Calculated properties

According to r²SCAN, Zn<sub>2</sub>CdMg<sub>3</sub>Se<sub>6</sub> (space group P3m1, No. 156) has a unit-cell edge length a of 4.156 angstrom, a c lattice constant of 20.44 angstrom, a mass density of 4.289 g/cm^3 and a mean nearest-neighbor separation of 2.520 angstrom.

At the HSE06@PBE level, an isolated sheet of GeSb<sub>2</sub>Se<sub>4</sub> shows a calculated band gap E<sub>g</sub> of 0.5 eV.

According to GGA-PBEsol, Zr<sub>2</sub>Hf<sub>2</sub>Si<sub>3</sub>Ge (space group Pm, No. 6) (biaxially strained by -2.4% in the (001) plane) has a distance from zirconium to the furthest atom in its first coordination sphere of 2.984 angstrom and an ε<sub>⊥</sub> (normal to the (001) plane) of 2.338 %.

According to LDA, Pd<sub>2</sub>PtFe<sub>9</sub> (space group Cmmm, No. 65) (under +1.8% shear between [100] and [010]) has an electronic density of states near the Fermi level (within about 0.4 eV) of 1.403 states/eV per atom, a DOS spin polarization near E<sub>F</sub> of -14.26 % and a maximum atom-resolved spin moment of 2.484 Bohr magnetons.

According to PET-MAD-S 1.6 (machine-learned potential), Co2NCl (space group P-4m2) has an arithmetic mean of the Voigt and Reuss shear moduli of 32.03 GPa, an E<sub>VRH</sub> of 88.09 GPa, a single-crystal elastic constant C11 of 205.1 GPa, a single-crystal elastic constant C12 of 33.86 GPa, a single-crystal elastic constant C13 of 90.53 GPa and a single-crystal elastic constant C33 of 243.2 GPa.

At the r²SCAN+D3(BJ) level, WTaSSe<sub>3</sub> (space group Pm, No. 6) (+3% axial strain in the [100] direction) shows a mean atomic volume of 21 Å3/atom.

According to r²SCAN, 2H-AlCuO<sub>2</sub> (space group P6<sub>3</sub>/mmc, No. 194) (biaxially strained by -1.2% in the (0001) plane) has an elastic strain energy of 3.415 meV atom⁻¹ and an average in-plane stress (tensile positive) of -4.727 GPa.

According to MACE-MPA-0 (machine-learned potential), Co<sub>3</sub>Ti<sub>3</sub>GeSi<sub>2</sub> (space group P-6, No. 174) has a mean atomic volume of 13 Å3/atom.

At the GGA-PBEsol level, paraelectric LiNbO3 (space group R-3c) shows a calculated band gap E<sub>g</sub> of 2.5 eV. Experiment gives LiNbO3 (R3c) an optical gap of 3.85 eV (single crystal, congruent composition, absorption edge at 322 nm).

At the PBE+D3 level, Sn<sub>3</sub>S<sub>5</sub>Se (space group P3m1, No. 156) (+1% axial strain in the [11-20] direction) shows a calculated direct gap E<sub>g</sub>,dir of 0.968 eV.

According to PBE+D3(BJ), ordered MoS<sub>0.25</sub>Se<sub>1.75</sub> (space group P3m1, No. 156) (+1.6% (0001) biaxial strain, out-of-plane dimension fixed) has an electron effective mass m* of 0.68 m_e.

At the r²SCAN level, Ni<sub>2</sub>CoRuSi<sub>8</sub> (space group Cm, No. 8) (remark: doubtful: it includes the strain energy of another functional's geometry) shows an E<sub>form</sub> of -0.4 eV/atom.

At the PBE+D3(BJ) level, W4Se7Te (space group Cm) (+2.4% biaxial strain in the (100) plane, other dimensions held) shows a direction-averaged hole mass m<sub>h</sub> (harmonic mean) of 0.805 m_e, an elastic strain energy of 15.52 meV atom⁻¹ and an average in-plane stress (tensile positive) of 4.904 GPa.

At the GGA-PBE level, AlB<sub>2</sub>P<sub>2</sub>As (space group P3m1, No. 156) (+3% (10-10) biaxial strain, out-of-plane dimension fixed) shows an electronic density of states near the Fermi level (within about 0.2 eV) of 0.242 states/eV per atom.

At the GW (G0W0 from LDA) level, GaAl<sub>2</sub>P<sub>2</sub>As (space group P3m1, No. 156) shows a calculated band gap E<sub>g</sub> of 1.5 eV.

According to GGA-PBE, Pd<sub>2</sub>PtCoSi<sub>4</sub> (space group Pm, No. 6) (+0.75% axial strain in the [001] direction) has a distance from palladium to the furthest atom in its first coordination sphere of 2.904 angstrom and an average lateral strain of -0.265 %.